First-principles data

| compound | case | theory | remark | result |
|---|---|---|---|---|
| H-terminated Si₀.₅Ge₀.₅(100)-(2×1) (one H per dimer atom) | C atom (in CF2; bonded to 2 F, and to Si and Ge of the surface) of reacted CF2 (inserted into a surface Ge-Si bond), coverage 0.82 per nm² | r²SCAN+rVV10 | one random arrangement of the alloy; other products may be lower | bonded C–F distance 1.39 Å; bond length between adsorbate C and surface Si 1.94 Å; bond length between adsorbate C and surface Ge 2.03 Å; Δz above the uppermost heavy atom of the adsorbate-free surface 1.0 Å |
| pristine rhodium (111) substrate | C atom (bonded to 2 F, and to 2 Rh of the surface) of intact adsorbed CF2, coverage 1.01 per nm² | r²SCAN+rVV10 | - | bonded C–F distance 1.36 Å; bond length between adsorbate C and surface Rh 2.01 Å; Δz above the uppermost heavy atom of the adsorbate-free surface 1.6 Å |
| TiN(100) (clean surface) | C atom (in C4F6; bonded to F and 2 C; one of 2 alike) of reacted octafluorocyclobutane (split into C4F6 (on Ti) and 2 × F (on Ti)), coverage 0.86 per nm² | r²SCAN+rVV10 | other products may be lower | bonded C–F distance 1.30 Å; lower end of the C–C bond-length range 1.34 Å; maximum bond distance r_max(C–C) 1.49 Å; Δz above the uppermost heavy atom of the adsorbate-free surface 4.1 Å |
| bare Ru(0001) | C atom (bonded to F, and to 3 Ru of the surface) of intact adsorbed CF, coverage 0.99 per nm² | r²SCAN+rVV10 | - | bonded C–F distance 1.33 Å; bond length between adsorbate C and surface Ru 2.01 Å; Δz above the uppermost heavy atom of the adsorbate-free surface 1.2 Å |
| clean Si-Co-Si trilayer-terminated CoSi₂(111) | C atom (in CF2; bonded to 2 F, and to Si and Co of the surface) of reacted CF3 (split into CF2 (on Co and Si) and F (on Si)), coverage 0.91 per nm² | r²SCAN+rVV10 | other products may be lower | bonded C–F distance 1.35 Å; bond length between adsorbate C and surface Si 1.93 Å; bond length between adsorbate C and surface Co 1.98 Å; Δz above the uppermost heavy atom of the adsorbate-free surface 1.3 Å |
| hydroxyl-covered monoclinic HfO₂(1̄11) with OH densities of 2.3 nm⁻² (terminal) and 2.3 nm⁻² (bridging) | C atom (bonded to 3 F and C) of intact adsorbed CF3COOH, coverage 0.76 per nm² | r²SCAN+rVV10 | at best metastable, as a reacted form is lower; a bond of the surface opens | bonded C–F distance 1.34 Å; interatomic distance between bonded C atoms 1.55 Å; Δz above the uppermost heavy atom of the adsorbate-free surface 1.6 Å |
| Ir(111) surface with a 1/4 ML (2×2) oxygen overlayer in fcc hollow sites | C atom (bonded to F and 2 C, and to Ir of the surface; one of 2 alike) of intact adsorbed hexafluorobutadiene, coverage 0.98 per nm² | r²SCAN+rVV10 | at best metastable, as a reacted form is lower; a bond of the surface opens | bonded C–F distance 1.36 Å; lower end of the C–C bond-length range 1.43 Å; maximum bond distance r_max(C–C) 1.53 Å; bond length between adsorbate C and surface Ir 2.10 Å; Δz above the uppermost heavy atom of the adsorbate-free surface 1.0 Å |
| bare Co(0001) | C atom (bonded to F and 2 C, and to 2 Co of the surface) of intact adsorbed hexafluorobutadiene, coverage 1.19 per nm² | r²SCAN+rVV10 | - | bonded C–F distance 1.40 Å; lower end of the C–C bond-length range 1.43 Å; maximum bond distance r_max(C–C) 1.47 Å; min. C-Co bond length (to surface) 2.13 Å; longest adsorbate–surface C–Co bond 2.30 Å; Δz above the uppermost heavy atom of the adsorbate-free surface 2.0 Å |
| bare NiSi (010) substrate (Pnma axes, b < a, c) | C atom (in C4F6, which has no bond to the surface; bonded to F and 2 C; one of 2 alike) of reacted octafluorocyclobutane (split into C4F6 (with no bond to the surface) and 2 × F (on Si)), coverage 0.89 per nm² | r²SCAN+rVV10 | the thin slab distorts; the surface is metastable, as it has a lower form; other products may be lower | bonded C–F distance 1.30 Å; lower end of the C–C bond-length range 1.34 Å; maximum bond distance r_max(C–C) 1.50 Å; Δz above the uppermost heavy atom of the adsorbate-free surface 3.3 Å |
| pristine tungsten (110) substrate | C atom (in C4F3; bonded to F and C, and to 2 W of the surface) of reacted hexafluorobutadiene (split into 3 × F (on W) and C4F3 (on W)), coverage 0.88 per nm² | r²SCAN+rVV10 | other products may be lower | bonded C–F distance 1.37 Å; interatomic distance between bonded C atoms 1.40 Å; min. C-W bond length (to surface) 2.15 Å; longest adsorbate–surface C–W bond 2.35 Å; Δz above the uppermost heavy atom of the adsorbate-free surface 1.9 Å |
| pristine aluminum (111) substrate | C atom (in CF; bonded to F, and to 3 Al of the surface) of reacted CF2 (split into CF (on Al) and F (on Al)), coverage 0.91 per nm² | r²SCAN+rVV10 | other products may be lower | bonded C–F distance 1.38 Å; min. C-Al bond length (to surface) 2.01 Å; longest adsorbate–surface C–Al bond 2.02 Å; Δz above the uppermost heavy atom of the adsorbate-free surface 1.2 Å |